Simulation summary

HSE06 run on wurtzite aluminum nitride (space group P6_3mc), Al-site Pd, charge 0, spin 3/2, about C3v symmetry, nucleus: Al with 4 N at 1.86 to 1.90 Å, 3.14 Å from the atom with the most spin, mean of 6 alike (remark: the isotropic part lacks core polarization) finished: isotropic ²⁷Al hyperfine coupling a = -1.19 MHz, axial ²⁷Al hyperfine coupling b (A∥ = a + 2b) = 0.42 MHz
PBEsol on HSE06 geometries run on alpha-Al2O3 (space group R-3c), Hf on Al's site next to interstitial H, charge -1, spin 1/2, about C1 symmetry, nucleus: Al with 6 O at 1.84 to 2.00 Å, 3.45 Å from the atom with the most spin (remark: the isotropic part lacks core polarization) finished: isotropic ²⁷Al hyperfine coupling a = 36.0 MHz, axial ²⁷Al hyperfine coupling b (A∥ = a + 2b) = 0.63 MHz